With r²SCAN, we obtain for the Si_C–O_i complex in 4H-SiC (at the k site of the C sublattice, magnetization 0 μB (charge state +2) and 1 μB (charge state +1), metastable geometry in charge state +2) (remark: one charge is never the lowest (negative U); such values missed their lab check) a Franck–Condon shift dFC in charge state +2, from the geometry of charge state +1 of 1.15 eV, a Huang-Rhys parameter for charge state +2, from the relaxed geometry of charge state +1 of 28, a ħΩ (charge +2, +2/+1 configuration coordinate) of 39 meV, a Franck–Condon shift dFC in charge state +1, from the geometry of charge state +2 of 1.07 eV, a Huang-Rhys parameter for charge state +1, from the relaxed geometry of charge state +2 of 27 and a ħΩ (charge +1, +2/+1 configuration coordinate) of 38 meV.
Calculations on the point defect Li_Al in α-Al2O3 (N↑ − N↓ equivalent to 1 μB at q = -1 and 0 μB at q = -2) with DD-r²SCAN (remark: such values missed their lab check) yield a Franck–Condon shift dFC in charge state -1, from the geometry of charge state -2 of 1.55 eV, a Huang-Rhys parameter for charge state -1, from the relaxed geometry of charge state -2 of 22, a ħΩ (charge -1, -1/-2 configuration coordinate) of 62 meV, a Franck–Condon shift dFC in charge state -2, from the geometry of charge state -1 of 1.72 eV, a Huang-Rhys parameter for charge state -2, from the relaxed geometry of charge state -1 of 24 and a ħΩ (charge -2, -1/-2 configuration coordinate) of 66 meV.
Calculations on the point defect Fe_Ti in rutile TiO2 (N↑ − N↓ equivalent to 5 μB at q = -1 and 4 μB at q = -2) with HSE06 (remark: depends on the cell's size; such values missed their lab check) yield a Franck–Condon shift dFC in charge state -1, from the geometry of charge state -2 of 0.87 eV, a Huang-Rhys parameter for charge state -1, from the relaxed geometry of charge state -2 of 26, a ħΩ (charge -1, -1/-2 configuration coordinate) of 27 meV, a Franck–Condon shift dFC in charge state -2, from the geometry of charge state -1 of 0.82 eV, a Huang-Rhys parameter for charge state -2, from the relaxed geometry of charge state -1 of 25 and a ħΩ (charge -2, -1/-2 configuration coordinate) of 25 meV.
With HISS, we obtain for the point defect Hf_Y in cubic Y2O3 (6-coordinate Y site, mean Y–O bond length 2.28 Å, spin-only moments 1 μB (charge 0) and 0 μB (charge -1), charge -1 in a higher-lying local minimum) (remark: a lower electronic state was found; such values missed their lab check) a Franck–Condon shift dFC in charge state 0, from the geometry of charge state -1 of 0.97 eV, a Huang-Rhys parameter for charge state 0, from the relaxed geometry of charge state -1 of 23, a ħΩ (charge 0, 0/-1 configuration coordinate) of 35 meV, a Franck–Condon shift dFC in charge state -1, from the geometry of charge state 0 of 0.74 eV, a Huang-Rhys parameter for charge state -1, from the relaxed geometry of charge state 0 of 18 and a ħΩ (charge -1, 0/-1 configuration coordinate) of 32 meV.